Calculated properties

PBEsol gives OsKCsO<sub>4</sub> (No. 82) a frequency of the lowest Γ-point optical mode (negative values denote imaginary frequencies) of 59.02 1/cm, an average high-frequency dielectric constant of 2.536 and a directionally averaged long-wavelength refractive index of 1.593. PBEsol gives Ni<sub>2</sub>NbSi<sub>2</sub> (No. 139) a frequency of the lowest Γ-point optical mode (negative values denote imaginary frequencies) of 161.2 1/cm. PBEsol predicts that Tl<sub>4</sub>RhLaSi<sub>2</sub> (No. 123) has a frequency of the lowest Γ-point optical mode (negative values denote imaginary frequencies) of 30.03 1/cm. PBEsol predicts that Cu<sub>8</sub>Hg (No. 139) has a frequency of the lowest Γ-point optical mode (negative values denote imaginary frequencies) of 98.77 1/cm. PET-MAD-S 1.6 (machine-learned potential) predicts that SnLi<sub>2</sub>MgSe<sub>4</sub> (No. 82) has a frequency of the lowest Γ-point optical mode (negative values denote imaginary frequencies) of 70.59 1/cm. PBEsol gives Zr<sub>3</sub>C (No. 182) a frequency of the lowest Γ-point optical mode (negative values denote imaginary frequencies) of 63.33 1/cm. SevenNet-l3i5 (machine-learned potential) predicts that AuNiNb<sub>6</sub> (No. 200) has a frequency of the lowest Γ-point optical mode (negative values denote imaginary frequencies) of 78.30 1/cm. PET-OMat-S (machine-learned potential) gives Ni<sub>4</sub>PdPt<sub>3</sub> (No. 99) a frequency of the lowest Γ-point optical mode (negative values denote imaginary frequencies) of 55.27 1/cm. r2SCAN+D3(BJ) gives C<sub>7</sub>H<sub>3</sub>IN<sub>4</sub> (No. 4) (at 1.5 GPa) a frequency of the lowest Γ-point optical mode (negative values denote imaginary frequencies) of 37.95 1/cm. HISS predicts that Al<sub>5</sub>Pt<sub>2</sub>Co<sub>2</sub>Rh (No. 123) (remark: doubtful) has a frequency of the lowest Γ-point optical mode (negative values denote imaginary frequencies) of 66.37 1/cm. PET-OMat-S (machine-learned potential) predicts that WCu4 (I4/m) has a frequency of the lowest Γ-point optical mode (negative values denote imaginary frequencies) of 128.8 1/cm. PBEsol gives zirconium dodecaboride (No. 225) ((111) plane strained biaxially by +2.4%, remaining dimensions unchanged) a frequency of the lowest Γ-point optical mode (negative values denote imaginary frequencies) of 170.6 1/cm. rVV10 predicts that MnGeBr<sub>4</sub> (No. 12) has a frequency of the lowest Γ-point optical mode (negative values denote imaginary frequencies) of 57.75 1/cm. r2SCAN gives ZnLiKTe<sub>2</sub> (No. 119) a frequency of the lowest Γ-point optical mode (negative values denote imaginary frequencies) of 70.09 1/cm. SevenNet-0 (machine-learned potential) gives Al<sub>4</sub>CdSb<sub>4</sub>Se (No. 160) a frequency of the lowest Γ-point optical mode (negative values denote imaginary frequencies) of 28.68 1/cm. rVV10 gives Si<sub>2</sub>H<sub>2</sub>Cl<sub>4</sub> (No. 14) (at 1 GPa) a frequency of the lowest Γ-point optical mode (negative values denote imaginary frequencies) of 43.76 1/cm. MACE-MPA-0 (machine-learned potential) gives AlW<sub>5</sub>N<sub>6</sub> (No. 156) a frequency of the lowest Γ-point optical mode (negative values denote imaginary frequencies) of 34.94 1/cm. PET-OMat-S (machine-learned potential) predicts that CuZn<sub>3</sub>O (No. 221) has a frequency of the lowest Γ-point optical mode (negative values denote imaginary frequencies) of -149.3 1/cm. PBEsol predicts that Nb<sub>2</sub>Mg<sub>3</sub>O<sub>8</sub> (No. 12) has a frequency of the lowest Γ-point optical mode (negative values denote imaginary frequencies) of 119.2 1/cm, an average high-frequency dielectric constant of 3.652, a photon energy at which the absorption coefficient reaches 10 μm⁻¹ of 4.862 eV, a R at 589 nm of 13.08 %, a n at 589 nm of 2.133 and an extinction coefficient k at 589 nm of 0.000. PBEsol predicts that ordered FeSn<sub>0.5</sub>Si<sub>0.5</sub> (No. 123) has a frequency of the lowest Γ-point optical mode (negative values denote imaginary frequencies) of 134.6 1/cm. PET-MAD-S 1.6 (machine-learned potential) predicts that AlZnCsP<sub>2</sub> (No. 12) has a frequency of the lowest Γ-point optical mode (negative values denote imaginary frequencies) of 44.90 1/cm. SevenNet-0 (machine-learned potential) gives TiMo<sub>2</sub>N (No. 194) a frequency of the lowest Γ-point optical mode (negative values denote imaginary frequencies) of 29.10 1/cm. SevenNet-0 (machine-learned potential) predicts that IrTa<sub>4</sub> (No. 87) has a frequency of the lowest Γ-point optical mode (negative values denote imaginary frequencies) of 73.10 1/cm. rVV10 gives ordered MgPb<sub>2</sub>I<sub>5.5</sub>Br<sub>0.5</sub> (No. 6) a frequency of the lowest Γ-point optical mode (negative values denote imaginary frequencies) of 13.52 1/cm.